Simulation summary

r2SCAN+rVV10 predicts that La4As3F [Cmmm] has a ⟨q_Bader⟩(La) of 1.56 e, a ⟨q_Bader⟩(As) of -1.78 e and a ⟨q_Bader⟩(F) of -0.91 e. r2SCAN gives Sc5Ni2Sb [I4/mcm] a DOS at the Fermi level (SOC included) of 0.82 per eV per atom. r2SCAN gives Tl2UZrO6 [Fm-3m] a mean Bader basin volume V_Bader of Tl of 23.5 Å^3, a mean Bader basin volume V_Bader of U of 13.9 Å^3, a mean Bader basin volume V_Bader of Zr of 10.3 Å^3 and a mean Bader basin volume V_Bader of O of 13.3 Å^3. r2SCAN gives Sr3Ag3Au2 [Cmcm] (remark: metallic, and in good metals electrons carry most of the heat) a ratio of bulk modulus to shear modulus of 2.19, a longitudinal sound velocity of 2.84 km s⁻¹, a shear wave velocity of 1.51 km s⁻¹, an average acoustic velocity of 1.69 km s⁻¹, a Debye temperature (ΘD) of 168 K and a glass limit of κ_lat of 0.36 W/mK. r2SCAN gives CuAu6Ga2 [C2/m] a ⟨q_Bader⟩(Cu) of 0.32 e, a ⟨q_Bader⟩(Au) of -0.30 e and a ⟨q_Bader⟩(Ga) of 0.75 e. r2SCAN+U shifted to the HSE06 gap predicts that CaNiSi4O10 [P2] has an E_onset (direct absorption, α = 1/μm) of 4.27 eV, a calculated absorption onset energy minus bandgap of 0.62 eV, an E_onset (direct absorption, α = 10/μm) of 7.20 eV, a direct absorption coefficient at 589 nm of 0.00 per μm and a theoretical maximum power conversion efficiency of a 0.5 μm thick solar cell from direct absorption of 0.0 %. r2SCAN predicts that KPdPuS3 [Cmcm] has an occupied Pu 5f band centre relative to the VBM of -1.32 eV, a number of electrons in occupied 3p states per S atom of 4.5 and an occupied S 3p band centre relative to the VBM of -3.02 eV. r2SCAN+rVV10 predicts that C14H6CaCuN2O8 [P21/c] has a number of electrons in occupied 2p states per N atom of 3.4, an occupied N 2p band centre relative to the VBM of -5.33 eV, a number of electrons in occupied 1s states per H atom of 0.7 and an occupied H 1s band centre relative to the VBM of -6.48 eV. r2SCAN predicts that Sr3Cu2Ge3 [Cmcm] has an imaginary part of the dielectric constant due to interband transitions at 0.5 eV of 24, an imaginary part of the dielectric constant due to interband transitions at 0.75 eV of 17, an imaginary part of the dielectric constant due to interband transitions at 1 eV of 14, an imaginary part of the dielectric constant due to interband transitions at 1.25 eV of 15, an imaginary part of the dielectric constant due to interband transitions at 1.5 eV of 11 and an imaginary part of the dielectric constant due to interband transitions at 2 eV of 14. r2SCAN gives CuInZrS3 [P21/m] a mh* along b of 0.90 m_e, an effective mass of holes at an angle of 9° to [101] of 1.3 m_e and an effective mass of holes at an angle of 6° to [10−1] of 3.2 m_e. r2SCAN predicts that Zn5Ga [Cmmm] has a product of resistivity and electron mean free path along the least favourable axis of 6.83 ×10⁻¹⁶ Ω m². r2SCAN predicts that ZrTi2Ge [Cmcm] has an unscreened free-carrier plasma energy ħω_p of 3.13 eV, a lowest principal unscreened plasma frequency of 2.03 eV, an energy of the lowest-lying plasmon of 17.43 eV, a solar energy absorption of an opaque layer of 46 %, a luminous transmittance of a 10 nm thick film of 25 % and a width of the energy range where the principal components of Re ε differ in sign of 0.00 eV. r2SCAN+rVV10 gives Y6PdBr10 [P-1] an energy separation between the two highest valence bands of 0.14 eV. r2SCAN predicts that Ba3Ag2N [C2/c] has a product of resistivity and electron mean free path along the least favourable axis of 87.5 ×10⁻¹⁶ Ω m². r2SCAN gives Sr3Pd3In8 [C2/m] a product of resistivity and electron mean free path along the least favourable axis of 39.2 ×10⁻¹⁶ Ω m². r2SCAN+U+rVV10 shifted to the HSE06 gap gives CsSrTiBr6 [P1] a n (λ = 589 nm, E at 21° to a) of 1.90, an index of refraction at 50° to the b-axis for a wavelength of 589 nm of 1.93 and a principal index of refraction at λ = 589 nm with vibration direction 29° from c of 1.96. r2SCAN+U predicts that ScV2O4 [I41/amd] has a mean Bader basin volume V_Bader of Sc of 9.9 Å^3, a mean Bader basin volume V_Bader of V of 8.6 Å^3 and a mean Bader basin volume V_Bader of O of 13.1 Å^3. r2SCAN gives CrPd5Bi [P4/mmm] an electronic DOS at the Fermi energy of 0.73 per eV per atom. r2SCAN gives TaW5Mo3 [P-1] an E_f of -0.05 eV/atom. r2SCAN+rVV10 shifted to the HSE06 gap predicts that CsICl2 [R-3m] has a calculated absorption onset energy minus bandgap of 0.33 eV, an E_onset (direct absorption, α = 10/μm) of 5.15 eV, a direct absorption coefficient at 589 nm of 0.00 per μm and a theoretical maximum power conversion efficiency of a 0.5 μm thick solar cell from direct absorption of 0.8 %. r2SCAN predicts that Fe5Ge2 [P63cm] has a magnetic moment per atom of 1.83 μ_B/atom. r2SCAN gives LaYSi3 [Cmcm] a position of the reflectivity dip of 430 nm and a dip reflectivity R_dip of 38 %. r2SCAN+rVV10 predicts that BaPdSnBi [Cmcm] has a ⟨q_Bader⟩(Ba) of 1.26 e, a ⟨q_Bader⟩(Pd) of -0.86 e, a ⟨q_Bader⟩(Sn) of 0.17 e and a ⟨q_Bader⟩(Bi) of -0.58 e. r2SCAN gives Ba5Sr2In5 [R-3m] a calculated energy gap of 0.00 eV.